PBEsol predicts that triclinic ordered FeSbSe<sub>0.5</sub>S<sub>0.5</sub> (space group P-1, #2) has a FeSbSe–FeSbS mixing energy (P21/c endmembers as reference) of 9.646 meV per atom.